Calculated properties

At the r2SCAN meta-GGA level, a complex of S at the O position and Zr at the Si position (S_{O}–Zr_{Si}) in α-quartz silicon(IV) oxide (space group No. 154) (charge +3, C1 symmetry, atom: the defect's S, with 1 O and 1 Si as neighbours) shows an ω_E (stiffest axis, all other atoms clamped) of 539 cm⁻¹, an Einstein-oscillator wavenumber ν̃_E for one atom vibrating along its second-stiffest axis in an otherwise rigid lattice of 326 cm⁻¹ and a single-atom vibrational frequency in the softest direction with all other atoms frozen of 172 cm⁻¹.
According to HSE06 (partly with r2SCAN force constants) + T-matrix, Ta at the B position (Ta_{B}) in c-boron nitride (charge q = 0, 2S = 2) (remark: not checked against measurements; leaves out scattering by the defect's spin or reorientation; the force constants are rough) has a first (lowest) phonon-scattering resonance frequency, from phase shifts, whether sharp or broad of 2.5 THz.
At the HSE06 at r2SCAN's lattice level, a complex of As at the Si position and Cl at the C position (As_{Si}–Cl_{C}) in 4H-carborundum (-1 charge state in 4H, slightly distorted from Cs to C1 symmetry) shows a d_min(Cl–Si) at the defect of 2.125 Å.
According to HSE06 hybrid DFT, a complex of La at the Al position and a Cu interstitial defect (La_{Al}–Cuᵢ) in α-aluminum(III) oxide (space group No. 167) (charge +3, spin 1, about C1 symmetry, nucleus: O with 1 Cu at 1.91 Å and 4 Al at 1.95 to 2.11 Å, 1.91 Å from the atom with the most spin) has a smallest-magnitude principal value of the ¹⁷O hyperfine tensor of -3.21 MHz, a ¹⁷O HFC principal value A_ii (second largest in magnitude) of -3.31 MHz, a ¹⁷O principal hyperfine coupling constant (largest in magnitude) of -50.4 MHz and an A_iso^core(¹⁷O) of 12.4 MHz.